{"compound": "amorphous-phase As₂Se₃", "system": "one Ar atom", "method": "rev-vdW-DF2 on r2SCAN+rVV10 geometries", "remark": "not checked against measurements; a learned potential made the glass; in some cells one of the path's saddles is unconfirmed, so the barrier may be too low, or a lower path may be missing, or the top is approximate, as no saddle converged", "barrier to permeation (highest point of the easiest path through the glass, relative to the free gas, median over 5 cells) [eV]": 0.94, "barrier to diffusion (highest point of the easiest path through the glass, relative to the lowest site, median over 5 cells) [eV]": 0.94}
{"compound": "amorphous-phase TiSi₂O₆", "system": "one CH4 molecule, at one cell's bottleneck, in a ring of 1 Ti, 7 Si and 8 O atoms, centred 1.74 Å from the nearest atom of the undisturbed glass, closest contact H to O 2.19 Å", "method": "r2SCAN+rVV10", "remark": "not checked against measurements; a learned potential made the glass", "barrier to permeation (highest point of the easiest path through the glass, relative to the free gas) [eV]": 1.51, "barrier to diffusion (highest point of the easiest path through the glass, relative to the lowest site) [eV]": 1.90, "zero-point correction to the barrier to permeation [eV]": 0.15}
{"compound": "amorphous-phase GeS₂", "system": "one Ne atom", "method": "r2SCAN+rVV10", "remark": "not checked against measurements; a learned potential made the glass; in some cells the top is approximate, as no saddle converged, or the barrier is only a lower bound for its path", "barrier to permeation (highest point of the easiest path through the glass, relative to the free gas, median over 5 cells) [eV]": 0.20, "barrier to permeation with zero-point energy (highest point of the easiest path through the glass, relative to the free gas, median over 5 cells) [eV]": 0.22}